Simulation summary

CePtBi intermetallic (space group P6_3mc) was studied in DFT (r2SCAN), where its formation energy from the elements equals -1.03 eV per atom.
Within DFT (r2SCAN), lanthanum silver niobium oxide (LaAgNb2O7) (space group I-4m2) is found to have a formation energy from the elements of -2.78 eV per atom.
Within r2SCAN+rVV10, SeTe3W2 (space group Pmn2_1) (spin-unpolarized) is found to have a formation energy from the elements of -0.23 eV per atom.
Within DFT (r2SCAN), lutetium gold oxide (Lu3AuO4) (space group Cmcm) is found to have a formation energy from the elements of -3.21 eV per atom.
Within r2SCAN+rVV10, silver copper sulfide (AgCuS) (space group Cmcm) is found to have a formation energy from the elements of -0.15 eV per atom.
lithium nickel tungsten oxide (Li2NiW2O8) (space group P-1) was studied in DFT (r2SCAN), where its formation energy from the elements equals -2.23 eV per atom.
Fr3AlCl6 (space group P21/c) was studied in r2SCAN+rVV10, where its formation energy from the elements equals -2.13 eV per atom.
Within DFT (r2SCAN), titanium copper hydride (Ti2CuH2) (space group I4/mmm) is found to have a formation energy from the elements of -0.33 eV per atom.
Within r2SCAN+U+rVV10, rubidium manganese tungsten bromide (RbMnWBr6) (space group P-6m2) is found to have a formation energy from the elements of -1.12 eV per atom.
Within r2SCAN+rVV10, vanadium nickel antimonide (V3Ni4Sb4) (space group P-43m) is found to have a formation energy from the elements of -0.21 eV per atom.
Cs3TlBr4 (space group I41/amd) was studied in r2SCAN+rVV10, where its formation energy from the elements equals -1.77 eV per atom.
Tc2NiBe3 (space group P63/mmc) was studied in DFT (r2SCAN), where its formation energy from the elements equals -0.40 eV per atom.
Within hybrid DFT (HSE06), Cs3Bi intermetallic (space group Fm-3m) is found to have a formation energy from the elements of -0.37 eV per atom.
actinium magnesium oxide (Ac2MgO4) (space group Cmce) was studied in hybrid DFT (HSE06), where its formation energy from the elements equals -3.21 eV per atom.
Within r2SCAN+U, Na2AgFeF6 (space group Fm-3m) is found to have a formation energy from the elements of -2.36 eV per atom.
Within DFT (r2SCAN), PmAu5Zn intermetallic (space group P4/nmm) is found to have a formation energy from the elements of -0.53 eV per atom.
Within DFT (r2SCAN), C2CaO6Sr (space group P2_1) is found to have a formation energy from the elements of -2.42 eV per atom.
Within DFT (r2SCAN), BSiW (space group Pnma) is found to have a formation energy from the elements of -0.04 eV per atom.
MnSO4 (space group Pmn21) was studied in r2SCAN+U, where its formation energy from the elements equals -1.84 eV per atom. In the lab, MnSO4 (Cmcm) shows a formation enthalpy of -254.6 kcal/mol (298 K, evaluated from literature data).
Sr2NiNbO6 (space group I4/m) was studied in DFT (r2SCAN), where its formation energy from the elements equals -2.68 eV per atom.
As4K3Rh8Te4 (space group I4/mmm) was studied in r2SCAN+rVV10, where its formation energy from the elements equals -0.54 eV per atom.
barium gold tin germanide (BaAuSnGe2) (space group I4mm) was studied in DFT (r2SCAN), where its formation energy from the elements equals -0.49 eV per atom.
Within DFT (PBE), barium ruthenium hydride (Ba2RuH6) (space group Fm-3m) is found to have a formation energy from the elements of -0.55 eV per atom.
sodium zinc aluminum antimonide (NaZnAlSb2) (space group I-4m2) was studied in HSEsol, where its formation energy from the elements equals -0.24 eV per atom.
potassium beryllium phosphide (K4BeP2) (space group R-3m) was studied in r2SCAN+rVV10, where its formation energy from the elements equals -0.51 eV per atom.
beta-Bi2Pd was studied in DFT (PBE), where its formation energy from the elements equals -0.21 eV per atom.
Within DFT (PBE), C15 Ru2Sm is found to have a formation energy from the elements of -0.17 eV per atom.
Within DFT (PBE), scandium aluminum nitride (ScAlN2) (space group R-3m) is found to have a formation energy from the elements of -1.46 eV per atom.
Cl3OOs (space group P4_2/mnm) was studied in r2SCAN+rVV10, where its formation energy from the elements equals -0.82 eV per atom.
AcBMoO6 (space group P1) was studied in r2SCAN+rVV10, where its formation energy from the elements equals -2.89 eV per atom.
Within r2SCAN+rVV10, Bi2Br2O4Pb (space group Ccce) is found to have a formation energy from the elements of -1.17 eV per atom.
Ba2Mn2OSb2 (space group P6_3/mmc) was studied in r2SCAN+rVV10, where its formation energy from the elements equals -1.40 eV per atom.